We ran transition-state theory on ωB97M-V//r2SCAN+rVV10 on the reaction Ru(tmm)(CO)3 → RuC7H6O3* (in which its C bonds to the surface's O; Ru(tmm)(CO)3 = tricarbonyl(trimethylenemethane)ruthenium) on bare amorphous HfO2 (1.19 nm² cell, gas at 10 Pa) (remark: r2SCAN+rVV10 missed its lab check on sticking probabilities; one patch of a glass that a learned potential made; the adsorbed molecule has a nearly broken bond; the product can fall back, so it assumes a further step that takes 1 s) and found that its log10 of the net turnover frequency in s⁻¹ at 150 °C, neglecting competing reactions is 0.0, its log10 of the net turnover frequency in s⁻¹ at 250 °C, neglecting competing reactions is -2.9, its log10 of the net turnover frequency in s⁻¹ at 350 °C, neglecting competing reactions is -4.9 and its log10 of the net turnover frequency in s⁻¹ at 450 °C, neglecting competing reactions is -6.3.
When the reaction Mo(CO)6 → Mo(CO)5* + CO* at a full inhibitor layer of butanethiol (bound by BuSH → C4H9S* + ½ H2; 5.9 per nm²) on bare Mo(110) (1.54 nm² cell, gas at 10 Pa) is calculated with transition-state theory on optB88-vdW//r2SCAN+rVV10 (remark: not checked against measurements; a higher saddle may lie on the way; from a constrained structure, not a true saddle; other bonds change too; the inhibitors move aside, over an unknown barrier; the top is only an upper limit; the top may be a constrained point on the way into the layer; with estimated vibrations), the log10 of the net turnover frequency in s⁻¹ at 150 °C, neglecting competing reactions is -25.4, the log10 of the net turnover frequency in s⁻¹ at 250 °C, neglecting competing reactions is -21.0 and the log10 of the net turnover frequency in s⁻¹ at 350 °C, neglecting competing reactions is -17.9.
We ran transition-state theory on r2SCAN+rVV10 on the reaction C2H5O* → C2H4 + O* + H* at a full inhibitor layer of ethanol (bound by EtOH → C2H5O* + ½ H2; 6.7 per nm²) on bare TiN(100) (1.78 nm² cell) (remark: this method missed its lab check on layers' densities and losses; with estimated vibrations) and found that its log10 of the net turnover frequency in s⁻¹ at 150 °C, neglecting competing reactions is -11.7, its log10 of the net turnover frequency in s⁻¹ at 250 °C, neglecting competing reactions is -7.0, its log10 of the net turnover frequency in s⁻¹ at 350 °C, neglecting competing reactions is -3.8 and its log10 of the net turnover frequency in s⁻¹ at 450 °C, neglecting competing reactions is -1.5.
We ran transition-state theory on optB88-vdW//r2SCAN+rVV10 on the reaction Hf(MeCp)2Me(OMe) → C14H19HfO* + H* (by C-H scission; Hf(MeCp)2Me(OMe) = methoxo(methyl)bis(methylcyclopentadienyl)hafnium) at a full inhibitor layer of butanethiol (bound by BuSH → C4H9S* + ½ H2; 6.1 per nm²) on W (110), bare (1.48 nm² surface unit cell, gas-phase pressure of 10 Pa) (remark: not checked against measurements; from a constrained structure, not a true saddle; the final products' energy is unknown; with estimated vibrations) and found that its log10 of the net turnover frequency in s⁻¹ at 150 °C, neglecting competing reactions is -88.2, its log10 of the net turnover frequency in s⁻¹ at 250 °C, neglecting competing reactions is -72.2 and its log10 of the net turnover frequency in s⁻¹ at 350 °C, neglecting competing reactions is -61.3.
We ran transition-state theory on rev-vdW-DF2//r2SCAN+rVV10 on the reaction HfCp2Me2 → Hf(C5H5)2Me* + Me* (HfCp2Me2 = bis(cyclopentadienyl)dimethylhafnium) at a full inhibitor layer of acetic acid (bound by AcOH → C2H3O2* + ½ H2; 6.7 per nm²), less one molecule per cell, on Cu (111), bare (1.48 nm² surface unit cell, gas-phase pressure of 10 Pa) (remark: not checked against measurements; an unconfirmed saddle; the inhibitors move aside, over an unknown barrier; the product can fall back, so it assumes a further step that takes 1 s; with estimated vibrations) and found that its log10 of the net turnover frequency in s⁻¹ at 150 °C, neglecting competing reactions is -24.4, its log10 of the net turnover frequency in s⁻¹ at 250 °C, neglecting competing reactions is -22.5 and its log10 of the net turnover frequency in s⁻¹ at 350 °C, neglecting competing reactions is -21.1.
We ran transition-state theory on HSE06-D3(BJ)//r2SCAN+rVV10 on the reaction O-H* + Ru(EtCp)2 → O-Ru(EtCp)* + EtCpH (Ru(EtCp)2 = bis(ethylcyclopentadienyl)ruthenium) at a full inhibitor layer of (dimethylamino)trimethylsilane (bound by SiMe3(NMe2) + H* → SiC3H9* + C2H7N; 2.5 per nm²) on amorphous Si2N2O surface terminated with 1.7 NH2, 3.4 OH and 3.4 NH groups per nm² (1.18 nm² surface unit cell, gas-phase pressure of 10 Pa) (remark: not checked against measurements; from a constrained structure, not a true saddle; its edge-sharing tetrahedra may be unusually reactive; one patch of a glass that a learned potential made; the final products' energy is unknown; the slab has a lower form; with estimated vibrations) and found that its log10 of the net turnover frequency in s⁻¹ at 150 °C, neglecting competing reactions is -54.2, its log10 of the net turnover frequency in s⁻¹ at 250 °C, neglecting competing reactions is -44.1 and its log10 of the net turnover frequency in s⁻¹ at 350 °C, neglecting competing reactions is -37.3.
When the reaction [C6H17N2Si]* + HfCp2Me2 → Me* + [C6H17N2Si]Hf(C5H5)2Me* (HfCp2Me2 = bis(cyclopentadienyl)dimethylhafnium) at a full inhibitor layer of bis(dimethylamino)dimethylsilane (bound by SiMe2(NMe2)2 → SiC6H17N2* + ½ H2; 1.9 per nm²) on bare Ru(0001) (1.57 nm² cell, gas at 10 Pa) is calculated with transition-state theory on r2SCAN+rVV10 (remark: not checked against measurements; an unconfirmed saddle; with estimated vibrations), the log10 of the net turnover frequency in s⁻¹ at 150 °C, neglecting competing reactions is -21.4, the log10 of the net turnover frequency in s⁻¹ at 250 °C, neglecting competing reactions is -18.0 and the log10 of the net turnover frequency in s⁻¹ at 350 °C, neglecting competing reactions is -16.1.
We ran transition-state theory on rev-vdW-DF2//r2SCAN+rVV10 on the reaction Mo(PhEt)(PhEt·H)* + H2 → MoH(PhEt)* + PhEt·H2 on amorphous Al2O3 with adsorbed O-Mo(PhEt)(PhEt·H)* (OH density 7.2 per nm²) from the addition of bis(ethylbenzene)molybdenum to O-H* with no gas-phase byproduct (2.22 nm² surface unit cell, gas-phase pressure of 10 Pa) (remark: not checked against measurements; a lower path may exist; a spin crossing wasn't calculated; a structure isn't fully relaxed; an unconfirmed saddle; its electronic state is in doubt; one patch of a glass that a learned potential made; the saddle may be that of another motion; the slab has a lower form; with estimated vibrations) and found that its log10 of the net turnover frequency in s⁻¹ at 150 °C, neglecting competing reactions is -13.4, its log10 of the net turnover frequency in s⁻¹ at 250 °C, neglecting competing reactions is -9.7, its log10 of the net turnover frequency in s⁻¹ at 350 °C, neglecting competing reactions is -7.3 and its log10 of the net turnover frequency in s⁻¹ at 450 °C, neglecting competing reactions is -5.7.
We ran transition-state theory on HSE06-D3(BJ)//r2SCAN+rVV10 on the reaction O-[C6H11]* + HfCl4 → O-HfCl3* + [C6H11]Cl* at a full inhibitor layer of 3-hexyne (bound by hexyne + H* → C6H11*; 2.8 per nm²), less one molecule per cell, on wurtzite CoO(0001) with 5.7 bridging OH per nm² (a model of cobalt's native oxide) (1.40 nm² cell, gas at 10 Pa) (remark: not checked against measurements; an unconfirmed saddle; other bonds change too; the product can fall back, so it assumes a further step that takes 1 s; with estimated vibrations) and found that its log10 of the net turnover frequency in s⁻¹ at 150 °C, neglecting competing reactions is -28.4, its log10 of the net turnover frequency in s⁻¹ at 250 °C, neglecting competing reactions is -20.5 and its log10 of the net turnover frequency in s⁻¹ at 350 °C, neglecting competing reactions is -15.1.
We ran transition-state theory on optB88-vdW//r2SCAN+rVV10 on the reaction Ge-H* + MoCl5 → Ge-MoCl4* + HCl at a full inhibitor layer of (dimethylamino)trimethylsilane (bound by SiMe3(NMe2) + H* → SiC3H9* + C2H7N; 3.3 per nm²), less one molecule per cell, on Si0.5Ge0.5(100), with OH on each dimer's Si and H on its Ge, on alternate sides of the row (1.22 nm² cell, gas at 10 Pa) (remark: not checked against measurements; an electron may have moved between the precursor and the surface; from a constrained structure, not a true saddle; one random arrangement of the alloy; with estimated vibrations) and found that its log10 of the net turnover frequency in s⁻¹ at 250 °C, neglecting competing reactions is -6.3, its log10 of the net turnover frequency in s⁻¹ at 400 °C, neglecting competing reactions is -4.9 and its log10 of the net turnover frequency in s⁻¹ at 550 °C, neglecting competing reactions is -4.0.
When the reaction N-H* + Ni(dmap)2 → N-Ni(dmap)* + Hdmap (Ni(dmap)2 = bis(1-dimethylamino-2-propoxo)nickel) on a-Si3N4 with 4.3 NH2/nm² and 4.3 NH/nm² (2.33 nm² surface unit cell, gas-phase pressure of 10 Pa) is calculated with transition-state theory on optB88-vdW//r2SCAN+rVV10 (remark: r2SCAN+rVV10 missed its lab check on sticking probabilities; a lower, reacted state exists; a structure isn't fully relaxed; an upper limit; its edge-sharing tetrahedra may be unusually reactive; its electronic state is in doubt; one patch of a glass that a learned potential made; the slab has a lower form), the log10 of the net turnover frequency in s⁻¹ at 150 °C, neglecting competing reactions is -1.9, the log10 of the net turnover frequency in s⁻¹ at 250 °C, neglecting competing reactions is -0.1, the log10 of the net turnover frequency in s⁻¹ at 350 °C, neglecting competing reactions is 0.0 and the log10 of the net turnover frequency in s⁻¹ at 450 °C, neglecting competing reactions is -0.1.
When the reaction MoH2(PhEt)* + H2 → MoH2(H2)* + PhEt on Si(100)-(2×1), with one H on each dimer atom, carrying the product of Mo(PhEt)2 → Mo(PhEt)* + PhEt (with further changes of bonds) (1.18 nm² surface unit cell, gas-phase pressure of 10 Pa) is calculated with transition-state theory on optB88-vdW//r2SCAN+rVV10 (remark: not checked against measurements; a lower path may exist; a structure isn't fully relaxed; the adsorbed product is no minimum; the precursor's own reaction is doubtful; the products lie above the transition state), the log10 of the net turnover frequency in s⁻¹ at 150 °C, neglecting competing reactions is -25.0, the log10 of the net turnover frequency in s⁻¹ at 250 °C, neglecting competing reactions is -18.6, the log10 of the net turnover frequency in s⁻¹ at 350 °C, neglecting competing reactions is -14.2 and the log10 of the net turnover frequency in s⁻¹ at 450 °C, neglecting competing reactions is -11.1.